crystal; space group; method; L* value; CIELAB a*; b* value; chroma C*
tetragonal PtRh₂Mg₃; P4/mmm; r²SCAN; 83; -1; 6; 6